Computed values

Hf2MgO6Zn (space group R3, no. 146) by SevenNet-l3i5 (machine-learned potential) => G_H 78.43 GPa, VRH Young's modulus 198.0 GPa, max. Γ phonon freq. (computed cell) 728.9 cm-1, ZnHfO3–MgHfO3 mixing energy (R3c endmembers as reference) 1.085 meV/atom, Poisson's ratio from the Hill-averaged bulk and shear moduli 0.262, longitudinal wave velocity of the polycrystalline aggregate 5.633 km s⁻¹
Ge3N8Si2Sn (space group Pm, no. 6) by PET-OMat-S (machine-learned potential) => G_H 71.17 GPa, VRH Young's modulus 186.6 GPa, max. Γ phonon freq. (computed cell) 1006 cm-1, Ge3Si3N8–Ge3Sn3N8 mixing energy (Pm endmembers as reference) 28.39 meV/atom, Poisson's ratio from the Hill-averaged bulk and shear moduli 0.311, empirically predicted hardness H_V 10.75 GPa
FeNi2 (space group P2/m, no. 10) by EAM (force field) => G_H 137.2 GPa, VRH Young's modulus 353.9 GPa, Poisson's ratio from the Hill-averaged bulk and shear moduli 0.290, longitudinal wave velocity of the polycrystalline aggregate 7.110 km s⁻¹, S-wave velocity of the polycrystalline material 3.866 km s⁻¹, Debye temperature Θ_D from the average sound velocity 587.4 K
Al2InGaO6 (space group R3) by SevenNet-l3i5 (machine-learned potential) => G_H 98.62 GPa, VRH Young's modulus 252.8 GPa, second-order elastic constant C11 367.5 GPa, second-order elastic constant C12 155.2 GPa, second-order elastic constant C13 100.7 GPa, second-order elastic constant C33 306.8 GPa
GeMg2N4Si (space group Pc, no. 7) by PET-MAD-S 1.6 (machine-learned potential) => G_H 100.9 GPa, VRH Young's modulus 251.6 GPa
HfSi4Ti (space group Amm2, no. 38) by PET-OMAD-S (machine-learned potential) => G_H 94.43 GPa, VRH Young's modulus 229.0 GPa, Poisson's ratio from the Hill-averaged bulk and shear moduli 0.213, longitudinal wave velocity of the polycrystalline aggregate 6.416 km s⁻¹, S-wave velocity of the polycrystalline material 3.875 km s⁻¹, Debye temperature Θ_D from the average sound velocity 518.2 K
GaInSb2 (space group P3m1, no. 156) by DFT-PBEsol (remark: doubtful: the k-mesh, or the interpolation on it, may be too coarse) => G_H 23.59 GPa, VRH Young's modulus 60.41 GPa, second-order elastic constant C11 78.39 GPa, second-order elastic constant C12 31.50 GPa, second-order elastic constant C13 24.07 GPa, second-order elastic constant C33 97.11 GPa
AlLaNiSb (space group Pmn21, no. 31) by SevenNet-l3i5 (machine-learned potential) => G_H 27.21 GPa, VRH Young's modulus 71.70 GPa, Poisson's ratio from the Hill-averaged bulk and shear moduli 0.317, longitudinal wave velocity of the polycrystalline aggregate 3.985 km s⁻¹, S-wave velocity of the polycrystalline material 2.062 km s⁻¹, Debye temperature Θ_D from the average sound velocity 243.6 K
CdHgSTe (space group R3m, no. 160) by DFT-PBEsol (remark: doubtful) => G_H 13.18 GPa, VRH Young's modulus 36.21 GPa, second-order elastic constant C11 67.65 GPa, second-order elastic constant C12 38.79 GPa, second-order elastic constant C13 34.01 GPa, second-order elastic constant C33 81.16 GPa
Ce2Al2GeSi (space group Imm2) by PET-OMat-S (machine-learned potential) => G_H 51.87 GPa, VRH Young's modulus 126.5 GPa
CdMg3O6Zn2 (space group Pm, no. 6) by MACE-MPA-0 (machine-learned potential) => G_H 37.37 GPa, VRH Young's modulus 100.6 GPa, max. Γ phonon freq. (computed cell) 560.1 cm-1, MgZnO2–MgCdO2 mixing energy (Pm endmembers as reference) 5.785 meV/atom, Poisson's ratio from the Hill-averaged bulk and shear moduli 0.345, longitudinal wave velocity of the polycrystalline aggregate 6.002 km s⁻¹
ZnCd3TeSe2S (space group Cm) by Stillinger-Weber (force field) => G_H 30.32 GPa, VRH Young's modulus 77.29 GPa, max. Γ phonon freq. (computed cell) 387.9 cm-1, Zn4TeSe2S–Cd4TeSe2S mixing energy (P-42m endmembers as reference) 10.28 meV/atom, Poisson's ratio from the Hill-averaged bulk and shear moduli 0.275, longitudinal wave velocity of the polycrystalline aggregate 4.208 km s⁻¹